We ran DFT (r2SCAN) on yttrium-doped ZrO$_2$ in the polar Pca2_1 phase, Y on 6.25% of cation sites with compensating V_O on 1.56% of O sites (stress-free, one quasi-random Zr30Y2O63 cell, single domain, axis 1 the long one and 3 along the polarization as counted from fluorite) (remark: not checked against measurements) and found that its elastic stiffness C$_{44}$ is 80 GPa, its elastic stiffness C$_{55}$ is 72 GPa and its elastic stiffness C$_{66}$ is 106 GPa.
We ran r2SCAN+rVV10 on polar orthorhombic (Pca21) ZrO2 with Ga on 6.25% of the cation sites and compensating vacancies on 1.56% of the O sites (stress-free, one quasi-random Zr30Ga2O63 cell, single domain, axis 1 the long one and 3 along the polarization as counted from fluorite) (remark: not checked against measurements) and found that its elastic stiffness C$_{44}$ is 70 GPa, its elastic stiffness C$_{55}$ is 60 GPa and its elastic stiffness C$_{66}$ is 98 GPa.
We ran r2SCAN+rVV10 on HfO$_2$:Ce (Pca2₁, Ce on 6.25% of cation sites) ((001) film at +1% biaxial strain, one quasi-random Hf30Ce2O64 cell, single domain, axis 1 the long one and 3 along the polarization as counted from fluorite) (remark: not checked against measurements) and found that its elastic stiffness C$_{44}$ is 93 GPa, its elastic stiffness C$_{55}$ is 85 GPa and its elastic stiffness C$_{66}$ is 123 GPa.
We ran DFT (LDA) on polar orthorhombic (Pca21) ZrO$_2$ with Ba on 3.12% of the cation sites and Ta on 6.25% of the cation sites (stress-free, one quasi-random Zr29Ta2BaO64 cell, single domain, axis 1 the long one and 3 along the polarization as counted from fluorite) (remark: not checked against measurements) and found that its elastic stiffness C$_{44}$ is 83 GPa, its elastic stiffness C$_{55}$ is 89 GPa and its elastic stiffness C$_{66}$ is 122 GPa.
We ran DFT (r2SCAN) on gadolinium-doped ZrO$_2$ in the polar Pca2_1 phase, Gd on 6.25% of cation sites with compensating V_O on 1.56% of O sites (stress-free, one quasi-random Zr30Gd2O63 cell, single domain, axis 1 the long one and 3 along the polarization as counted from fluorite) (remark: not checked against measurements) and found that its elastic stiffness C$_{44}$ is 74 GPa, its elastic stiffness C$_{55}$ is 72 GPa and its elastic stiffness C$_{66}$ is 106 GPa.
When polar orthorhombic (Pca21) Hf0.5Zr0.5O2 with Ge on 6.25% of the cation sites and Ti on 6.25% of the cation sites (stress-free, one quasi-random Hf14Zr14Ge2Ti2O64 cell, single domain, axis 1 the long one and 3 along the polarization as counted from fluorite) is calculated with DFT (LDA) (remark: not checked against measurements), the elastic stiffness C$_{44}$ is 82 GPa, the elastic stiffness C$_{55}$ is 72 GPa and the elastic stiffness C$_{66}$ is 116 GPa.
When polar orthorhombic (Pca21) ZrO2 with Ga on 6.25% of the cation sites and Nb on 6.25% of the cation sites (stress-free, one quasi-random Zr28Ga2Nb2O64 cell, single domain, axis 1 the long one and 3 along the polarization as counted from fluorite) is calculated with r2SCAN+rVV10 (remark: not checked against measurements), the elastic stiffness C$_{44}$ is 79 GPa, the elastic stiffness C$_{55}$ is 75 GPa and the elastic stiffness C$_{66}$ is 110 GPa.
We ran DFT (PBEsol) on beryllium-doped ZrO$_2$ in the polar Pca2_1 phase, Be on 9.38% of cation sites with compensating V_O on 4.69% of O sites (stress-free, one quasi-random Zr29Be3O61 cell, single domain, axis 1 the long one and 3 along the polarization as counted from fluorite) (remark: not checked against measurements; a more distorted form of the stress-free polar phase is lower) and found that its elastic stiffness C$_{44}$ is 61 GPa, its elastic stiffness C$_{55}$ is 63 GPa and its elastic stiffness C$_{66}$ is 79 GPa.
We ran r2SCAN+rVV10 on polar orthorhombic (Pca21) HfO$_2$ with La on 6.25% of the cation sites and Nb on 6.25% of the cation sites (stress-free, one quasi-random Hf28La2Nb2O64 cell, single domain, axis 1 the long one and 3 along the polarization as counted from fluorite) (remark: not checked against measurements) and found that its elastic stiffness C$_{44}$ is 92 GPa, its elastic stiffness C$_{55}$ is 88 GPa and its elastic stiffness C$_{66}$ is 128 GPa.
We ran r2SCAN+rVV10 on substoichiometric polar Pca2_1 Hf$_{0.25}$Zr$_{0.75}$O$_2$ with uncompensated oxygen vacancies occupying 1.56% of the O sublattice (stress-free, one quasi-random Zr24Hf8O63 cell, single domain, axis 1 the long one and 3 along the polarization as counted from fluorite) (remark: not checked against measurements) and found that its elastic stiffness C$_{44}$ is 90 GPa, its elastic stiffness C$_{55}$ is 93 GPa and its elastic stiffness C$_{66}$ is 131 GPa.
When polar orthorhombic (Pca21) ZrO2 with Sc on 6.25% of the cation sites and compensating vacancies on 1.56% of the O sites ((111) film at 0% biaxial strain, one quasi-random Zr30Sc2O63 cell, single domain, axis 1 the long one and 3 along the polarization as counted from fluorite) is calculated with r2SCAN+rVV10 (remark: not checked against measurements), the elastic stiffness C$_{44}$ is 81 GPa, the elastic stiffness C$_{55}$ is 81 GPa and the elastic stiffness C$_{66}$ is 115 GPa.
We ran DFT (LDA) on samarium-doped Hf$_{0.5}$Zr$_{0.5}$O$_2$ in the polar Pca2_1 phase, Sm on 6.25% of cation sites with compensating V_O on 1.56% of O sites (stress-free, one quasi-random Hf15Zr15Sm2O63 cell, single domain, axis 1 the long one and 3 along the polarization as counted from fluorite) (remark: not checked against measurements) and found that its elastic stiffness C$_{44}$ is 85 GPa, its elastic stiffness C$_{55}$ is 84 GPa and its elastic stiffness C$_{66}$ is 119 GPa.
We ran DFT (LDA) on polar orthorhombic (Pca21) ZrO2 with Sc on 6.25% of the cation sites, compensating vacancies on 1.56% of the O sites and uncompensated vacancies on 1.56% of the O sites (stress-free, one quasi-random Zr30Sc2O62 cell, single domain, axis 1 the long one and 3 along the polarization as counted from fluorite) (remark: not checked against measurements) and found that its elastic stiffness C$_{44}$ is 77 GPa, its elastic stiffness C$_{55}$ is 85 GPa and its elastic stiffness C$_{66}$ is 113 GPa.
When Pca21-phase Hf$_{0.5}$Zr$_{0.5}$O$_2$ doped with 12.5% Y and 6.25% Ge (cation-site basis) and containing 3.12% compensating O vacancies (O-site basis) (stress-free, one quasi-random Hf13Zr13Y4Ge2O62 cell, single domain, axis 1 the long one and 3 along the polarization as counted from fluorite) is calculated with hybrid DFT (HSE06) (remark: not checked against measurements), the elastic stiffness C$_{44}$ is 62 GPa, the elastic stiffness C$_{55}$ is 60 GPa and the elastic stiffness C$_{66}$ is 91 GPa.
We ran DFT (PBEsol) on polar orthorhombic (Pca21) ZrO2 with Gd on 6.25% of the cation sites and compensating vacancies on 1.56% of the O sites ((001) film at -3% biaxial strain, one quasi-random Zr30Gd2O63 cell, single domain, axis 1 the long one and 3 along the polarization as counted from fluorite) (remark: not checked against measurements) and found that its elastic stiffness C$_{44}$ is 67 GPa, its elastic stiffness C$_{55}$ is 79 GPa and its elastic stiffness C$_{66}$ is 123 GPa.
We ran DFT (PBEsol) on polar orthorhombic (Pca21) ZrO2 ((001) film at 0% biaxial strain, single domain, axis 1 the long one and 3 along the polarization as counted from fluorite) (remark: not checked against measurements) and found that its elastic stiffness C$_{44}$ is 82 GPa, its elastic stiffness C$_{55}$ is 85 GPa and its elastic stiffness C$_{66}$ is 121 GPa.